With MACE-MPA-0 (machine-learned potential), we obtain for CrCo5 [P4/mmm] a bulk modulus of 211 GPa.
Calculations on tetragonal Ni$_{2}$CoCuIn$_{8}$ [P422, no. 89] (lattice parameters set to Ni$_{2}$AgCuIn$_{8}$ values) with r2SCAN meta-GGA yield a bulk modulus of 59 GPa.
With PET-OMat-S (machine-learned potential), we obtain for Ca2Pt2Hg [Immm] a bulk modulus of 75 GPa.
Calculations on tetragonal PtCoGeSi [P4mm, no. 99] (lattice parameters set to PtTiGeSi values) with MACE-MPA-0 (machine-learned potential) yield a bulk modulus of 87 GPa.
With AM05, we obtain for CaLu2O4 [Fd-3m] a bulk modulus of 122 GPa.
Calculations on HfPtSSe3 [Pm] with rVV10 yield a bulk modulus of 40 GPa.
With PET-OMAD-S (machine-learned potential), we obtain for rhombohedral W$_{2}$GaC [R3m, no. 160] (lattice parameters set to Nb$_{2}$GaC values) a bulk modulus of 133 GPa.
Calculations on Ge6Si5C3 [Cm] with PET-OMAD-S (machine-learned potential) yield a bulk modulus of 108 GPa.